Computed values

## GaIn4P2Sb3 in No. 160, (0001) biaxial strain, ε = +1.6%
r²SCAN results
remark: without LO-TO splitting
top optical phonon: 306 cm-1